DFT results

amorphous Si50H40N10 at 1.798 g/cm³ was studied in r2SCAN (remark: a learned potential made the glass), where its static dielectric constant equals 8.54. Within r2SCAN with HSE06's shift, a-Sb27In15Se58 (remark: a learned potential made the glass; this method failed a lab check: Tauc gap, between like materials) is found to have a calculated Tauc gap energy ET of 1.26 eV. Within r2SCAN, a-Si44N32C24 (2.489 g/cc) (remark: a learned potential made the glass) is found to have a static dielectric constant of 9.33. Within r2SCAN with HSE06's shift, a-As34Ga27Se39 (remark: a learned potential made the glass; this method failed a lab check: Tauc gap, between like materials) is found to have a calculated Tauc gap energy ET of 1.26 eV.